{"compound": "SnGe4", "space_group": "I-4m2", "method": "SevenNet-l3i5 (machine-learned potential)", "remark": "without LO-TO splitting", "highest Γ-point phonon frequency [cm^-1]": 221}
{"compound": "In3GaPAs3", "space_group": "Pm", "system": "+2.4% biaxial strain in the (100) plane, other dimensions held", "method": "LDA", "calculated band-gap energy [eV]": 0.0}
{"compound": "Li5AgTe3", "space_group": "P-62m", "method": "PET-OMAD-S (machine-learned potential)", "remark": "without LO-TO splitting", "highest Γ-point phonon frequency [cm^-1]": 424}
{"compound": "Hf3ZrO8", "space_group": "Pmm2", "system": "(100) biaxial strain, ε = +1.5%", "method": "WC", "calculated band-gap energy [eV]": 4.3}
{"compound": "Pb3Ge2", "space_group": "R-3m", "method": "rVV10", "unit-cell edge length a [Å]": 3.486, "unit-cell edge length c [Å]": 40.41, "density [g cm⁻³]": 8.984, "mean nearest-neighbor separation [Å]": 3.227}
{"compound": "CeLaSb2Te2", "space_group": "P4mm", "system": "-0.5% uniaxial strain along [100]", "method": "PET-OMat-S (machine-learned potential)", "strain energy [meV/atom]": 0.150, "tension-positive uniaxial stress [GPa]": -0.330}
{"compound": "HfZr2TiO8", "space_group": "C222", "method": "PBEsol", "unit-cell edge length a [Å]": 5.557, "unit cell dimension b [Å]": 10.39, "unit-cell edge length c [Å]": 5.563, "density [g cm⁻³]": 5.552, "mean nearest-neighbor separation [Å]": 2.005}
{"compound": "Cs2S3", "space_group": "Cmc21", "method": "PBE", "hole conductivity effective mass (directional harmonic mean) [m₀]": 3.962}
{"compound": "KLiBi2O6", "space_group": "R32", "system": "-3% uniaxial strain along [1-100], other dimensions held", "method": "CHGNet 0.3.0+D3(BJ) (machine-learned potential)", "strain energy [meV/atom]": -2.970, "tension-positive uniaxial stress [GPa]": -3.345}
{"compound": "PtPdGeSi", "space_group": "P4mm", "method": "PBEsol", "density [g cm⁻³]": 11.20, "mean nearest-neighbor separation [Å]": 2.469, "unit-cell edge length a [Å]": 3.457, "unit-cell edge length c [Å]": 4.989, "Pd-site bond length averaged over the 6 nearest neighbours [Å]": 2.551}
{"compound": "Ga4AlN2Sb3", "space_group": "R3m", "method": "PET-OMat-S (machine-learned potential)", "C11 [GPa]": 51.04, "C12 [GPa]": 51.61, "C13 [GPa]": 37.90, "C33 [GPa]": 122.4, "C44 [GPa]": 22.53}
{"compound": "ReMn2Cu3Al6", "space_group": "C2/m", "system": "+4.5% uniaxial strain along [001], other dimensions held", "method": "PBE", "mean nearest-neighbor separation [Å]": 2.595, "min. Mn–1NN distance [Å]": 2.593, "longest center-to-vertex distance in the Mn coordination polyhedron [Å]": 3.400}
{"compound": "MgMn2S4", "space_group": "Fd-3m", "system": "uniaxial strain ε = -4.5% along [110]", "method": "PBE", "electronic density of states near the Fermi level (within about 0.4 eV) [states/eV per atom]": 0.590, "spin polarization near the Fermi level [%]": -78.93, "highest spin moment of any atom [μ_B]": 1.976}
{"compound": "PbZnTe2", "space_group": "P-4m2", "method": "PBE+D3", "calculated band-gap energy [eV]": 0.3}
{"compound": "B20 NiSi", "space_group": "P213", "system": "+4.5% uniaxial strain along [110]", "method": "PBE", "electronic density of states near the Fermi level (within about 0.2 eV) [states/eV per atom]": 0.317, "strain energy [meV/atom]": 6.674, "tension-positive uniaxial stress [GPa]": 3.795}
{"compound": "Zr5SiN8", "space_group": "F-43m", "method": "PBE", "remark": "doubtful", "mean high-frequency relative permittivity": 11.23, "n∞ (orientational average)": 3.351}